BiSbSeTe2, neutral point defect V_Bi (next to 4 Se and 2 Te) in a sheet, 20-atom supercell
functional: HSE06 hybrid DFT
remark: doubtful
total magnetization of the cell: 0.000 Bohr magnetons
max. atomic spin moment ms: 0.000 Bohr magnetons

monoclinic Ga3AlO6 in Cm, neutral point defect V_Ga (site 3 of 3), 30-atom supercell
functional: GGA-PBE
total magnetization of the cell: 3 Bohr magnetons
max. atomic spin moment ms: 0.581 Bohr magnetons

cubic CsK3IBr3 in Pm-3m, neutral point defect V_Cs, 32-atom supercell
functional: GGA-PBEsol
total magnetization of the cell: 1 Bohr magnetons
max. atomic spin moment ms: 0.079 Bohr magnetons

trigonal CaZnO2 in P3m1, point defect Ag_Ca (site 1 of 3), substitution level 1/12
functional: PBEsol+U
total magnetization of the cell: 0.994 Bohr magnetons
max. atomic spin moment ms: 0.326 Bohr magnetons

trigonal GaAlP2 in P3m1, point defect O_P (next to 3 Al and 1 Ga), substitution level 1/18
functional: DFT-LDA
remark: doubtful
total magnetization of the cell: 0.500 Bohr magnetons
max. atomic spin moment ms: 0.239 Bohr magnetons

Bi2Sb2S3Te3, Pb substituting for Sb (site 1 of 2) in a sheet, 1 in 4
functional: HSE06 hybrid DFT
remark: doubtful
total magnetization of the cell: 0.499 Bohr magnetons
max. atomic spin moment ms: 0.063 Bohr magnetons

rutile stannic oxide in P42/mnm, point defect N_O, substitution level 1/16
functional: GGA-PBE
total magnetization of the cell: 1 Bohr magnetons
max. atomic spin moment ms: 0.587 Bohr magnetons

Ba2SrTi3O9 in Amm2, N substituting for O (site 3 of 5), 5.56% N
functional: GGA-PBE
total magnetization of the cell: 1 Bohr magnetons
max. atomic spin moment ms: 0.819 Bohr magnetons